DFT results

We ran HSE06 on a Mo interstitial defect in Al2SbAs (P-4m2) (an ordered alloy) and found that its distance from the Mo atom to its nearest neighbour, Al (charge +2) is 2.71 Å, its distance from the Mo atom to its nearest neighbour, Al (charge +1) is 2.66 Å and its distance from the Mo atom to its nearest neighbour, Al (charge 0) is 2.63 Å.